DFT results

Compound	Symmetry	Case	Method	Remark	Result
Ca2Rh3Zn	R-3m	+2% uniaxial strain along [0001]	r²SCAN	-	calculated band gap 0.00 eV
TiPd2Ag4	C2/m	-	PET-OMat-S (machine-learned potential)	-	atomic volume 16.7 Å³ per atom
Ga5Al3PSb7	Pmm2	-	GGA-PBEsol	doubtful: the gap is so narrow that the bands may be inverted	CBM effective mass 0.12 mₑ
Ti2FeAuCo2Al2	P-4m2	-	LDA	not the ground state	electronic density of states near the Fermi level (within about 0.2 eV) 0.680 states/eV per atom; spin polarisation in the vicinity of the Fermi level -3.38 %; maximum local spin moment 0.631 μ_B